First-principles data

H-transfer step from adsorbed CH2C(O)CHC(CH2)O to the Ru(0001) surface, CH2C(O)CHC(CH2)O* → CH2C(O)CHC(CH)O* + H* by RPBE//rev-vdW-DF2 -> energy barrier for the surface reaction from the adsorbed initial state 1.13 eV
orthorhombic Ta3N5, interstitial C atom by HSE06 (remark: a lower state may be missing; this method missed its lab check) -> most positive stable charge state 4 e, lower end of the stable charge-state range -2 e
low-density amorphous InGaZnO4 (4.75 g/cm³), In atom (neighbours O at 2.06, 2.11, 2.17, 2.19 and 2.25 Å; nearest metal Zn at 2.99 Å; 4.74 Å from the defect) at an O vacancy (charge +1; the missing O was bonded to 2 In and 1 Ga; nearest metals Ga at 1.8 Å, In at 2.3 Å, In at 2.6 Å, Zn at 2.7 Å and Ga at 3.1 Å) by HSE06 on r2SCAN geometries (remark: not checked against measurements; a learned potential made the glass; this method's Ga and In couplings were 30 to 70% too small in two measured radicals; the isotropic part lacks core polarization; this form is never the stable one in HSE06) -> isotropic hyperfine interaction with the indium-115 nucleus 71.7 MHz, ¹¹⁵In hyperfine interaction along the principal axis of weakest coupling 69.9 MHz, ¹¹⁵In hyperfine coupling tensor principal component (intermediate in magnitude) 70.0 MHz, principal value of A(¹¹⁵In) with the largest magnitude 75.3 MHz
fragmentation of a free LaS molecule into the La⁻ anion and atomic sulfur upon electron capture by B2GP-PLYP-D3(BJ)//ωB97X-D3(BJ) (remark: not checked against measurements; an atom's spin-orbit lowering may be too small) -> thermochemical threshold at 0 K 5.60 eV
ionization of the monoanion [ZnCl3(H2O)]⁻ to the dianion [ZnCl3(OH)]²⁻ and H⁺ in aqueous media by PBE0-D3(BJ)/SMD//B3LYP-D4 with 12 explicit outer waters (remark: the same calculation in ωB97M-V/SMD missed its lab check; the method's mean absolute error on like measurements is 2.2 log units) -> pKa value at 25 °C 7.6
MoCl* → Mo* + Cl* on Si-terminated Mo3Si(110) by r2SCAN+rVV10//rev-vdW-DF2 (remark: this method puts whole depositions too far uphill) -> ΔE of reaction with adsorbates at infinite separation 1.00 eV
reaction MoO2(acac)2(g) + 1/3 HCOOH(g) → Mo(s) + 11/3 CH3CHO(g) + 3 CO(g), acac: acetylacetonate by rev-vdW-DF2 (remark: this method missed its lab check, putting depositions too far uphill) -> electronic contribution to the reaction energy 6.67 eV, free energy of reaction, ΔGr, at 200 °C and a partial pressure of 1 bar for each gas 1.94 eV, free energy of reaction, ΔGr, at 300 °C and a partial pressure of 1 bar for each gas 1.05 eV, free energy of reaction, ΔGr, at 400 °C and a partial pressure of 1 bar for each gas 0.18 eV
gas-phase reaction Ti(nPr)Cl3 → TiHCl3 + propene by ωB97M(2)//PBE0-D3(BJ) (remark: not checked against measurements; the saddle lies below the separated products) -> one-step enthalpy of the transition state relative to the reactants at 298 K 125.4 kJ mol⁻¹